Computed values

## hexagonal V<sub>4</sub>ZnGeC<sub>2</sub> (space group P-6m2)
DFT (r2SCAN) results
electrons per atom (filled shells, V 3d): 3.9
band centre from the Fermi level (filled shells, V 3d): -2.63 eV
electrons per atom (filled shells, Zn 3d): 9.9
band centre from the Fermi level (filled shells, Zn 3d): -6.98 eV
electrons per atom (filled shells, Ge 4s): 1.4
band centre from the Fermi level (filled shells, Ge 4s): -9.28 eV

## orthorhombic PbPdP<sub>2</sub>O<sub>7</sub> (space group Pnma)
r2SCAN shifted to the HSE06 gap results
refractive index at long wavelengths: 1.89
electronic permittivity: 3.57
refractive index at 589 nm: 1.93
birefringence at long wavelengths: 0.083
birefringence at 589 nm: 0.096
onset of direct absorption at 1 per μm: 4.02 eV